Simulation summary

## MgW4Pt5 in P4/m
DFT-PBE results
calculated Eg: 0.00 eV

## LiRh6Ga in Cmmm
DFT-PBE results
calculated Eg: 0.00 eV

## KHg2-type Al₂Sr
derived from the RPA on formation and cohesion (on PBEsol's orbitals) results
RPA-calculated compound formation energy ΔEf per Sr: -0.96 eV

## CsCuF4 in P4/mmm
DFT-HSE06 results
formation energy per atom: -2.02 eV/atom

## Li₁₀Ca₃O₁₁B₂ in C2/m, no. 12
DFT-r2SCAN results
magnetic moment per atom: 0.00 μB/atom

## InRhCe in P6̄2m, no. 189
DFT-PBE results
modulus of rigidity: 24.6 GPa
E: 68 GPa

## PtNa₂Se₂ in Cmc2₁, no. 36
DFT-HSE06 results
calculated Eg: 1.80 eV

## CsCr5Te3Se5 in Cm
DFT-r2SCAN results
largest local moment: 3.03 μ_B
saturation magnetic polarisation Js: 0.50 T
magnitude of the spin polarization at the Fermi level: 100 %
energy gain of the FM state over the most stable alternative spin configuration: -0.2 meV per magnetic atom

## MnBr₃ in R3, no. 146, transition: Curie
r²SCAN+rVV10 fit to orders results
paramagnetic Curie temperature θp by total-energy mapping of magnetic orders: 125 K
magnon bandwidth W from a fit to the energies of magnetic configurations: 33 meV
Dsw (energy-mapping method): 76 meV Å²

## SrSc2O4 in Pnma
DFT-r2SCAN results
formation energy per atom: -3.65 eV/atom

## TiFeS₂ in P2₁/m, no. 11
DFT-PBE results
density ρ: 4.81 g/cm^3
energy relative to competing phases: 138 meV/atom
cohesive energy Ec: 4.99 eV/atom
density of states at the Fermi level: 0.70 per eV per atom

## MnCo2B in Pnma
DFT-PBE results
calculated Eg: 0.00 eV

## Pd₃As₅Br₂₁ in P1̄, no. 2
DFT-HSE06 results
calculated Eg: 2.34 eV

## HfTl₂F₆ in P3̄m1, no. 164
DFT-HSE06 results
calculated Eg: 6.04 eV

## RuThI in P3̄m1, no. 164
r²SCAN+rVV10 results
remark: the magnetic order is undecided
largest local moment: 0.16 μ_B
saturation magnetic polarisation Js: 0.02 T
magnitude of the spin polarization at the Fermi level: 68 %
energy gain of the FM state over the most stable alternative spin configuration: 4 meV per magnetic atom

## NiNaAsO₄ in R3̄, no. 148
DFT-r2SCAN results
largest local moment: 1.66 μ_B
saturation magnetic polarisation Js: 0.00 T
energy gain of the FM state over the most stable alternative spin configuration: -7 meV per magnetic atom

## ThAsO₄Cl in C2/c, no. 15
DFT-HSE06 results
calculated Eg: 6.56 eV

## Sn₂ScCsS₆ in P3̄1m, no. 162
DFT-PBE results
magnetic moment per atom: 0.00 μB/atom

## ZnPt₂Li in P4/mmm, no. 123
DFT-r2SCAN results
volume per atom: 13.3 Å^3/atom

## Co₂LaB₃ in I4/mmm, no. 139
DFT-r2SCAN results
formation energy per atom: -0.17 eV/atom

## Mn4TiO6 in I-4
r²SCAN+U results
magnetic moment per atom: 0.00 μB/atom

## Be₂Ir in P6₃/mmc, no. 194
DFT-PBE results
volume per atom: 9.9 Å^3/atom

## Rh₅Sc₂LiB₂ in P4/mmm, no. 123
DFT-r2SCAN results
density ρ: 7.75 g/cm^3
cohesive energy Ec: 5.63 eV/atom
density of states at the Fermi level: 0.148 per eV per atom

## baddeleyite-type TiO₂ in P2₁/c, no. 14
DFT-r2SCAN results
magnetic moment per atom: 0.00 μB/atom